Relaxed structures from a DFT study of Ba on Ga's site in Ga3AlP4 (P-43m)

They can include metastable forms and reference structures, such as a clean host or a free molecule. Learned potentials proposed many of the starting structures, and made any amorphous part.

A periodic cell (Al6BaGa17P24, charge -1), relaxed in HSE06:
48
Lattice="-5.4595 -5.4595 5.4595 -5.4595 5.4595 5.4595 -5.4595 0 -10.9189" pbc="T T T"
Ga -8.22 -0.099 -8.138
P -9.583 -1.444 -6.75
P -6.927 1.142 -6.69
Ga -8.224 2.616 -5.458
Al -10.879 5.364 -5.49
Ga -8.151 -2.835 -5.442
Al -5.471 -0.096 -5.418
P -9.429 -4.321 -4.204
P -9.593 1.305 -4.058
P -4.081 1.297 -4.102
P -12.284 4.063 -4.09
P -6.829 -1.434 -4.039
Ba -11.105 -2.314 -2.923
Ga -5.462 -2.728 -2.655
Ga -8.12 0.018 -2.686
Ga -2.722 -0.042 -2.726
Ga -10.921 2.699 -2.731
P -12.241 1.313 -1.383
P -6.753 1.396 -1.375
P -9.554 4.055 -1.367
P -4.086 -1.37 -1.323
P -9.272 -1.139 -1.05
Al -5.465 -0.017 0.017
Ga -8.19 2.697 -0.016
Ga -8.123 -2.783 0.066
Al -10.882 0.03 0.085
P -12.281 -1.443 1.307
P -6.827 4.108 1.302
P -6.814 -1.364 1.417
P -4.077 1.309 1.373
P -9.566 1.42 1.429
Ga -10.907 -2.748 2.648
Ga -5.455 2.753 2.622
Ga -13.605 -0.093 2.717
Ga -8.2 0.007 2.734
Ga -5.511 -2.706 2.79
P -9.601 -1.402 4.009
P -6.81 1.454 3.991
P -4.083 4.01 4.039
P -6.815 -4.154 4.111
P -12.276 1.317 4.101
Al -5.49 0.086 5.349
Ga -8.273 -2.789 5.372
Al -10.883 -0.012 5.438
Ga -8.185 2.698 5.473
P -7.406 -0.827 6.245
P -9.649 1.437 6.851
Ga -8.298 0.074 8.193

A periodic cell (Al6BaGa17P24, net moment 1 μB), relaxed in HSE06:
48
Lattice="-5.4595 -5.4595 5.4595 -5.4595 5.4595 5.4595 -5.4595 0 -10.9189" pbc="T T T"
Ga -8.199 -0.077 -8.165
P -9.55 -1.441 -6.787
P -6.889 1.196 -6.757
Ga -8.219 2.604 -5.479
Al -10.888 5.397 -5.469
Ga -8.18 -2.848 -5.444
Al -5.49 -0.077 -5.447
P -9.526 -4.214 -4.141
P -6.821 -1.449 -4.062
P -9.592 1.297 -4.056
P -4.105 1.301 -4.098
P -12.277 4.063 -4.095
Ga -2.728 -0.04 -2.733
Ga -8.057 0.056 -2.732
Ga -10.924 2.705 -2.728
Ga -5.46 -2.72 -2.647
Ba -10.918 -2.061 -2.644
P -12.252 1.293 -1.4
P -6.745 1.417 -1.361
P -9.558 4.062 -1.372
P -4.087 -1.361 -1.327
P -9.054 -0.958 -0.843
Al -5.457 -0.012 0.019
Ga -8.185 2.727 -0.016
Ga -8.078 -2.837 0.116
Al -10.92 0.079 0.14
P -12.3 -1.436 1.311
P -6.822 4.101 1.325
P -6.782 -1.365 1.436
P -4.087 1.319 1.372
P -9.54 1.435 1.436
Ga -10.901 -2.721 2.659
Ga -13.659 -0.059 2.686
Ga -8.181 0.008 2.739
Ga -5.452 2.742 2.653
Ga -5.481 -2.736 2.791
P -9.594 -1.372 4.014
P -6.815 1.429 4.03
P -6.821 -4.159 4.094
P -12.289 1.313 4.079
P -4.091 4.027 4.063
Ga -8.29 -2.823 5.345
Al -5.464 0.049 5.341
Al -10.911 -0.016 5.434
Ga -8.181 2.716 5.469
P -7.255 -1.026 6.357
P -9.629 1.416 6.813
Ga -8.309 0.045 8.162

A periodic cell (Al6BaGa17P24, charge +3), relaxed in HSE06:
48
Lattice="-5.4595 -5.4595 5.4595 -5.4595 5.4595 5.4595 -5.4595 0 -10.9189" pbc="T T T"
P -6.777 -1.345 -9.493
P -7.203 0.855 -6.278
Al -10.927 -5.373 -5.351
Ga -8.116 -2.696 -5.363
Al -5.213 -0.054 -5.415
Ga -8.351 2.704 -5.241
P -6.657 -1.367 -4.126
P -9.635 1.295 -3.945
P -9.391 -3.689 -3.627
Ga -8.064 -0.073 -2.784
Ga -5.469 2.689 -2.804
Ba -12.176 -2.699 -2.709
Ga -2.679 -0.015 -2.734
Ga -10.928 2.746 -2.635
P -9.357 -1.788 -1.762
P -4.043 -1.37 -1.401
P -6.766 1.32 -1.392
P -9.441 4.08 -1.411
P -15 -1.305 -1.286
P -12.285 1.343 -1.322
Ga -8.046 -2.802 -0.061
Al -10.891 -0.118 -0.113
Al -5.38 0.004 -0.017
Ga -8.11 2.701 -0.047
P -9.508 1.285 1.22
P -12.269 -1.383 1.305
P -6.812 -1.317 1.302
P -6.79 4.099 1.341
P -9.445 -4.052 1.361
P -4.038 1.402 1.425
Ga -5.558 -2.7 2.704
Ga -8.176 0.006 2.664
Ga -10.813 2.656 2.69
Ga -5.465 2.794 2.739
Ga -2.843 -0.183 2.777
Ga -13.514 0.039 2.779
P -9.612 -1.347 3.968
P -6.825 1.398 4.047
P -6.796 -4.083 4.13
P -12.108 1.318 4.106
P -4.158 -1.49 4.153
Ga -8.32 -2.728 5.278
Al -5.383 0.091 5.374
Ga -8.144 2.778 5.443
Al -10.835 -0.033 5.479
P -7.3 -0.825 6.329
P -9.613 1.495 6.799
Ga -8.346 0.229 8.223

A periodic cell (Al6BaGa17P24, charge +2, net moment 1 μB), relaxed in DD-RSH-CAM with forces of up to 0.11 eV/Å left:
48
Lattice="-5.4595 -5.4595 5.4595 -5.4595 5.4595 5.4595 -5.4595 0 -10.9189" pbc="T T T"
P -7.209 0.857 -6.379
Ga -8.225 -2.813 -5.405
Al -5.345 -0.15 -5.375
Ga -8.326 2.713 -5.334
P -6.803 -1.452 -4.078
P -4.07 1.336 -4.102
P -12.227 4.071 -4.137
P -9.611 -4.101 -4.047
P -9.633 1.305 -4.013
Ga -8.055 0.044 -2.785
Ga -2.696 -0.035 -2.749
Ga -10.962 2.729 -2.685
Ba -11.512 -2.399 -2.404
P -4.062 -1.361 -1.367
P -12.297 1.331 -1.36
P -6.742 1.388 -1.372
P -9.518 4.058 -1.397
P -9.203 -1.066 -1.051
Ga -8.078 -2.828 0.047
Al -16.299 -0.001 0.002
Al -5.415 -0.01 -0.021
Ga -8.154 2.714 -0.032
Al -10.931 0.089 0.091
P -12.271 -1.4 1.32
P -6.802 4.1 1.309
P -6.792 -1.335 1.354
P -9.525 1.414 1.387
P -4.061 1.352 1.352
Ga -2.769 -0.134 2.643
Ga -5.449 2.753 2.649
Ga -10.89 -2.732 2.676
Ga -5.509 -2.725 2.722
Ga -13.666 -0.004 2.671
Ga -8.169 0.009 2.698
Ga -10.899 2.712 2.796
P -9.553 -1.355 4.03
P -6.8 1.411 4.016
P -4.068 4.056 4.05
P -6.777 -4.156 4.072
P -4.095 -1.446 4.096
P -12.266 1.301 4.064
Ga -8.233 -2.826 5.323
Al -5.377 0.084 5.308
Al -10.901 -0.02 5.425
Ga -8.152 2.734 5.431
P -7.233 -0.921 6.32
P -9.621 1.437 6.759
Ga -8.326 0.142 8.18

A periodic cell (Al6BaGa17P24, charge +1), relaxed in DD-RSH-CAM:
48
Lattice="-5.4595 -5.4595 5.4595 -5.4595 5.4595 5.4595 -5.4595 0 -10.9189" pbc="T T T"
P -6.866 1.308 -6.842
Ga -8.144 -2.728 -5.605
Al -5.598 -0.015 -5.452
Ga -8.215 2.661 -5.529
P -9.247 -4.592 -4.586
P -4.159 1.325 -4.112
P -9.598 1.353 -4.122
P -6.905 -1.411 -4.044
Ga -10.916 2.743 -2.778
Ba -10.021 -2.719 -2.693
Ga -5.496 -2.698 -2.663
Ga -2.777 -0.013 -2.737
Ga -8.113 0.172 -2.739
P -12.271 1.336 -1.459
P -6.918 -4.083 -1.379
P -4.131 -1.345 -1.334
P -6.779 1.455 -1.331
P -9.636 4.101 -1.343
P -9.18 -0.842 -0.84
Al -5.477 0.019 0.016
Ga -8.233 2.763 0.01
Al -11.051 0.128 0.125
Ga -8.128 -2.742 0.169
P -12.273 -1.461 1.33
P -4.102 1.351 1.347
P -1.425 -1.383 1.375
P -6.791 -1.321 1.448
P -9.586 1.427 1.427
P -6.858 4.113 1.355
Ga -10.855 -2.706 2.736
Ga -13.614 -0.164 2.733
Ga -5.487 2.706 2.668
Ga -5.471 -2.762 2.769
Ga -8.212 0.034 2.77
Ga -2.778 -0.009 2.755
P -4.11 4.047 4.027
P -6.897 -4.089 4.081
P -4.168 -1.367 4.116
P -9.575 -1.325 4.112
P -6.841 1.409 4.085
Al -5.621 5.319 5.316
Al -10.981 0.01 5.448
Ga -8.205 -2.692 5.483
Al -5.566 0.001 5.461
Ga -8.235 2.717 5.465
P -6.85 -1.361 6.813
P -9.624 1.367 6.804
Ga -8.232 -0.031 8.108

A periodic cell (Al6BaGa17P24, charge +1), relaxed in DD-RSH-CAM with forces of up to 0.15 eV/Å left:
48
Lattice="-5.4595 -5.4595 5.4595 -5.4595 5.4595 5.4595 -5.4595 0 -10.9189" pbc="T T T"
P -6.872 1.306 -6.836
Ga -8.133 -2.725 -5.609
Al -5.594 -0.013 -5.454
Ga -8.216 2.663 -5.526
P -9.228 -4.612 -4.606
P -4.156 1.326 -4.111
P -9.597 1.355 -4.121
P -6.9 -1.406 -4.043
Ga -10.918 2.745 -2.784
Ba -10.09 -2.714 -2.705
Ga -5.495 -2.697 -2.661
Ga -2.777 -0.014 -2.737
Ga -8.109 0.178 -2.742
P -12.268 1.338 -1.464
P -6.914 -4.086 -1.376
P -4.137 -1.339 -1.332
P -6.776 1.456 -1.328
P -9.634 4.098 -1.344
P -9.162 -0.83 -0.827
Al -5.479 0.019 0.021
Ga -8.235 2.761 0.013
Al -11.052 0.133 0.125
Ga -8.12 -2.743 0.175
P -12.266 -1.461 1.331
P -4.106 1.352 1.348
P -1.432 -1.385 1.368
P -9.592 1.427 1.429
P -6.859 4.111 1.355
P -6.787 -1.322 1.456
Ga -10.854 -2.707 2.738
Ga -13.609 -0.169 2.736
Ga -5.489 2.705 2.669
Ga -5.466 -2.762 2.773
Ga -8.213 0.036 2.771
Ga -2.778 -0.008 2.752
P -4.114 4.046 4.028
P -6.897 -4.091 4.08
P -4.16 -1.367 4.118
P -9.578 -1.323 4.112
P -6.838 1.407 4.086
Al -5.625 5.313 5.312
Ga -8.209 -2.694 5.481
Al -10.978 0.008 5.454
Al -5.561 0.001 5.459
Ga -8.24 2.713 5.46
P -6.854 -1.358 6.803
P -9.622 1.366 6.807
Ga -8.232 -0.033 8.108

A periodic cell (Al6BaGa17P24, net moment 1 μB), relaxed in DD-RSH-CAM:
48
Lattice="-5.4595 -5.4595 5.4595 -5.4595 5.4595 5.4595 -5.4595 0 -10.9189" pbc="T T T"
P -6.9 1.276 -6.803
Ga -8.128 -2.743 -5.577
Ga -8.227 2.676 -5.517
Al -5.58 -0.028 -5.442
P -9.202 -4.591 -4.576
P -4.139 1.318 -4.112
P -9.593 1.35 -4.121
P -6.89 -1.406 -4.035
Ga -10.911 2.737 -2.778
Ba -10.173 -2.691 -2.711
Ga -2.764 -0.018 -2.733
Ga -8.119 0.152 -2.729
Ga -5.492 -2.689 -2.647
P -12.256 1.347 -1.456
P -6.904 -4.088 -1.369
P -4.127 -1.337 -1.321
P -6.77 1.457 -1.347
P -9.621 4.103 -1.349
P -9.141 -0.838 -0.836
Al -5.494 0.011 0.015
Ga -8.241 2.743 0.006
Ga -8.133 -2.734 0.146
Al -11.015 0.115 0.109
P -12.26 -1.456 1.33
P -4.106 1.334 1.337
P -6.859 4.101 1.345
P -1.412 -1.378 1.368
P -9.611 1.443 1.441
P -6.791 -1.339 1.454
Ga -10.855 -2.711 2.719
Ga -13.605 -0.143 2.725
Ga -8.22 0.036 2.75
Ga -5.481 2.698 2.651
Ga -5.472 -2.749 2.785
Ga -2.783 -0.026 2.753
P -4.136 4.029 4.013
P -6.882 -4.102 4.093
P -4.153 -1.377 4.136
P -9.582 -1.324 4.097
P -6.844 1.411 4.069
Al -5.566 5.334 5.34
Al -5.56 0.015 5.446
Ga -8.224 -2.703 5.461
Al -10.977 0.009 5.452
Ga -8.228 2.718 5.469
P -6.912 -1.311 6.765
P -9.629 1.376 6.814
Ga -8.249 -0.012 8.137

A periodic cell (Al6BaGa17P24, charge -1), relaxed in DD-RSH-CAM with forces of up to 0.17 eV/Å left:
48
Lattice="-5.4595 -5.4595 5.4595 -5.4595 5.4595 5.4595 -5.4595 0 -10.9189" pbc="T T T"
Ga -8.214 -0.098 -8.135
P -9.583 -1.443 -6.747
P -6.906 1.153 -6.701
Ga -8.22 2.613 -5.461
Al -10.878 5.363 -5.488
Ga -8.154 -2.836 -5.438
Al -5.471 -0.095 -5.42
P -9.447 -4.311 -4.194
P -9.594 1.303 -4.061
P -4.085 1.292 -4.104
P -12.281 4.066 -4.093
P -6.826 -1.434 -4.042
Ba -11.104 -2.307 -2.924
Ga -5.461 -2.727 -2.652
Ga -8.121 0.016 -2.69
Ga -2.721 -0.044 -2.725
Ga -10.921 2.7 -2.731
P -12.238 1.311 -1.379
P -6.751 1.392 -1.373
P -9.557 4.058 -1.364
P -4.086 -1.368 -1.317
P -9.282 -1.141 -1.054
Al -5.464 -0.017 0.018
Ga -8.191 2.695 -0.017
Ga -8.128 -2.786 0.063
Al -10.886 0.029 0.086
P -12.283 -1.44 1.305
P -6.826 4.111 1.296
P -6.816 -1.361 1.411
P -4.076 1.303 1.374
P -9.57 1.417 1.427
Ga -10.908 -2.747 2.648
Ga -5.454 2.754 2.618
Ga -13.61 -0.09 2.717
Ga -8.201 0.007 2.736
Ga -5.513 -2.704 2.79
P -9.601 -1.401 4.014
P -6.805 1.452 3.992
P -4.084 4.009 4.043
P -6.81 -4.16 4.115
P -12.275 1.314 4.102
Al -5.486 0.085 5.35
Ga -8.269 -2.793 5.375
Al -10.882 -0.012 5.437
Ga -8.183 2.695 5.474
P -7.403 -0.823 6.243
P -9.652 1.433 6.849
Ga -8.297 0.074 8.197

A periodic cell (Al6BaGa17P24, net moment 1 μB), relaxed in DD-RSH-CAM with forces of up to 0.18 eV/Å left:
48
Lattice="-5.4595 -5.4595 5.4595 -5.4595 5.4595 5.4595 -5.4595 0 -10.9189" pbc="T T T"
Ga -8.192 -0.073 -8.163
P -9.547 -1.438 -6.783
P -6.867 1.208 -6.768
Ga -8.215 2.599 -5.482
Al -10.885 5.399 -5.466
Ga -8.184 -2.854 -5.439
Al -5.492 -0.077 -5.449
P -9.55 -4.201 -4.128
P -6.82 -1.45 -4.067
P -9.595 1.294 -4.058
P -4.111 1.296 -4.101
P -12.273 4.067 -4.098
Ga -2.729 -0.041 -2.733
Ga -8.057 0.053 -2.734
Ga -10.924 2.705 -2.727
Ga -5.46 -2.719 -2.645
Ba -10.918 -2.051 -2.646
P -12.25 1.29 -1.397
P -6.742 1.414 -1.359
P -9.561 4.066 -1.369
P -4.089 -1.358 -1.322
P -9.059 -0.956 -0.841
Al -5.459 -0.012 0.02
Ga -8.187 2.724 -0.018
Ga -8.082 -2.841 0.112
Al -10.922 0.078 0.14
P -12.301 -1.433 1.308
P -6.821 4.103 1.321
P -6.781 -1.366 1.431
P -4.088 1.314 1.373
P -9.545 1.433 1.434
Ga -10.901 -2.72 2.658
Ga -13.666 -0.055 2.683
Ga -8.18 0.007 2.736
Ga -5.451 2.743 2.652
Ga -5.48 -2.735 2.791
P -9.594 -1.369 4.019
P -6.811 1.426 4.032
P -6.814 -4.165 4.096
P -12.289 1.307 4.078
P -4.092 4.026 4.068
Ga -8.288 -2.829 5.345
Al -5.459 0.048 5.341
Al -10.912 -0.017 5.433
Ga -8.18 2.715 5.47
P -7.252 -1.023 6.354
P -9.632 1.412 6.809
Ga -8.31 0.045 8.165

A periodic cell (Al6BaGa17P24, charge +3), relaxed in DD-RSH-CAM:
48
Lattice="-5.4595 -5.4595 5.4595 -5.4595 5.4595 5.4595 -5.4595 0 -10.9189" pbc="T T T"
P -6.769 -1.339 -9.495
P -7.196 0.851 -6.273
Ga -8.12 -2.703 -5.356
Al -5.204 -0.049 -5.418
Al -10.918 -5.372 -5.348
Ga -8.353 2.7 -5.237
P -6.651 -1.362 -4.135
P -9.64 1.287 -3.941
P -9.416 -3.692 -3.629
Ga -8.066 -0.079 -2.782
Ga -5.472 2.689 -2.804
Ba -12.178 -2.699 -2.707
Ga -2.678 -0.014 -2.73
Ga -10.93 2.746 -2.632
P -9.376 -1.784 -1.761
P -4.048 -1.368 -1.399
P -6.765 1.314 -1.388
P -9.439 4.085 -1.415
P -14.995 -1.302 -1.281
P -12.283 1.339 -1.316
Ga -8.05 -2.796 -0.067
Al -10.89 -0.125 -0.12
Al -5.375 0.009 -0.014
Ga -8.11 2.702 -0.048
P -9.513 1.279 1.209
P -12.267 -1.38 1.299
P -6.812 -1.309 1.295
P -6.789 4.102 1.34
P -9.443 -4.049 1.361
P -4.034 1.401 1.427
Ga -5.562 -2.699 2.701
Ga -8.177 0.009 2.664
Ga -10.813 2.654 2.686
Ga -5.462 2.797 2.741
Ga -2.843 -0.187 2.779
Ga -13.517 0.045 2.769
P -9.615 -1.343 3.969
P -6.787 -4.088 4.137
P -12.106 1.314 4.107
P -6.819 1.394 4.051
P -4.161 -1.495 4.159
Ga -8.32 -2.729 5.277
Al -5.38 0.088 5.376
Ga -8.14 2.782 5.442
Al -10.835 -0.033 5.48
P -7.295 -0.823 6.327
P -9.616 1.495 6.792
Ga -8.347 0.232 8.224

A periodic cell (Al6BaGa17P24, charge -1), relaxed in HSE06 with forces of up to 0.11 eV/Å left:
48
Lattice="-5.4595 -5.4595 5.4595 -5.4595 5.4595 5.4595 -5.4595 0 -10.9189" pbc="T T T"
P -9.565 -1.444 -6.765
P -6.971 1.113 -6.7
Ga -8.152 -2.839 -5.464
Ga -8.229 2.625 -5.474
Al -5.5 -0.106 -5.423
P -9.443 -4.322 -4.237
P -9.595 1.319 -4.072
P -4.103 1.302 -4.115
P -6.836 -1.453 -4.029
Ga -2.737 -0.037 -2.734
Ga -8.079 0.078 -2.729
Ga -10.92 2.705 -2.729
Ga -5.458 -2.711 -2.625
Ba -10.734 -2.317 -2.531
P -12.248 1.303 -1.407
P -6.727 1.444 -1.391
P -9.55 4.058 -1.367
P -4.094 -1.349 -1.308
P -8.961 -0.823 -0.776
Al -5.496 -0.011 0.019
Ga -8.187 2.7 -0.008
Ga -8.096 -2.785 0.101
Al -10.889 0.083 0.107
P -12.256 -1.444 1.292
P -6.829 4.095 1.329
P -4.099 1.315 1.357
P -6.77 -1.394 1.461
P -9.566 1.448 1.463
Ga -10.864 -2.707 2.666
Ga -13.615 -0.098 2.681
Ga -2.783 -0.105 2.738
Ga -8.177 0.011 2.73
Ga -5.451 2.733 2.651
Ga -5.47 -2.753 2.81
P -9.573 -1.355 4.038
P -6.806 1.425 4.026
P -4.088 4.025 4.04
P -6.838 -4.159 4.105
P -12.302 1.32 4.086
Ga -8.266 -2.781 5.383
Al -10.92 -0.011 5.443
Al -5.496 0.036 5.377
Al -5.45 5.361 5.418
Ga -8.194 2.693 5.465
P -7.111 -1.141 6.498
P -9.622 1.394 6.832
P -6.833 4.048 6.819
Ga -8.259 0.012 8.14

A periodic cell (Al6BaGa17P24, charge -1), relaxed in DD-RSH-CAM with forces of up to 0.20 eV/Å left:
48
Lattice="-5.4595 -5.4595 5.4595 -5.4595 5.4595 5.4595 -5.4595 0 -10.9189" pbc="T T T"
P -9.565 -1.439 -6.757
P -6.959 1.111 -6.706
Ga -8.154 -2.843 -5.462
Ga -8.228 2.62 -5.476
Al -5.501 -0.109 -5.423
P -9.458 -4.322 -4.233
P -9.6 1.312 -4.076
P -4.11 1.296 -4.119
P -6.838 -1.449 -4.035
Ga -2.738 -0.039 -2.735
Ga -8.077 0.082 -2.729
Ga -10.921 2.705 -2.728
Ga -5.462 -2.707 -2.622
Ba -10.727 -2.293 -2.52
P -12.246 1.294 -1.403
P -6.719 1.443 -1.386
P -9.554 4.059 -1.362
P -4.097 -1.345 -1.303
P -8.953 -0.811 -0.763
Al -5.497 -0.013 0.02
Ga -8.187 2.695 -0.008
Ga -8.098 -2.788 0.101
Al -10.887 0.084 0.109
P -12.256 -1.438 1.282
P -6.826 4.097 1.324
P -4.103 1.311 1.354
P -6.766 -1.393 1.458
P -9.57 1.448 1.464
Ga -10.865 -2.703 2.663
Ga -13.617 -0.1 2.681
Ga -2.783 -0.107 2.735
Ga -8.177 0.01 2.727
Ga -5.448 2.737 2.651
Ga -5.468 -2.752 2.814
P -9.576 -1.35 4.041
P -6.803 1.423 4.025
P -4.085 4.03 4.045
P -6.834 -4.165 4.107
P -12.301 1.314 4.088
Ga -8.267 -2.785 5.38
Al -10.921 -0.013 5.442
Al -5.497 0.036 5.374
Al -5.451 5.359 5.416
Ga -8.194 2.69 5.463
P -7.107 -1.141 6.492
P -9.629 1.391 6.826
P -6.829 4.049 6.814
Ga -8.259 0.013 8.137

A periodic cell (Al6BaGa17P24, atomic moments summing to 0.5 μB), relaxed in r2SCAN:
48
Lattice="-5.4595 -5.4595 5.4595 -5.4595 5.4595 5.4595 -5.4595 0 -10.9189" pbc="T T T"
P -9.579 -1.457 -6.793
P -7.184 0.865 -6.342
Ga -8.152 -2.784 -5.406
Al -5.36 -0.128 -5.337
Ga -8.251 2.709 -5.345
P -9.46 -4.196 -4.124
P -12.226 4.098 -4.099
P -6.788 -1.435 -4.007
P -9.579 1.352 -4.003
Ba -11.642 -2.687 -2.739
Ga -8.128 -0.008 -2.676
Ga -2.697 -0.017 -2.728
Ga -10.926 2.735 -2.685
P -14.944 -1.406 -1.426
P -4.059 -1.359 -1.351
P -6.75 1.385 -1.36
P -9.508 4.076 -1.368
P -9.441 -1.298 -1.29
P -12.249 1.354 -1.35
Ga -8.146 -2.706 0.002
Al -16.267 -0.028 -0.017
Al -10.824 0.015 0.017
Al -5.407 0.01 0.008
Ga -8.15 2.719 -0.009
P -12.23 -1.39 1.33
P -6.794 4.118 1.328
P -9.493 -4.101 1.368
P -6.795 -1.332 1.372
P -9.53 1.413 1.392
P -4.014 1.374 1.37
Ga -5.426 2.769 2.648
Ga -10.901 -2.75 2.675
Ga -5.516 -2.712 2.74
Ga -2.778 -0.14 2.74
Ga -13.595 -0.034 2.708
Ga -8.158 0.034 2.706
Ga -10.894 2.7 2.803
P -9.585 -1.341 4.001
P -6.773 1.451 4.011
P -6.787 -4.129 4.105
P -12.272 1.341 4.113
Ga -8.25 -2.728 5.315
Al -10.892 0.013 5.443
Al -5.374 0.116 5.352
Ga -8.141 2.749 5.45
P -7.241 -0.843 6.3
P -9.605 1.462 6.808
Ga -8.262 0.151 8.18
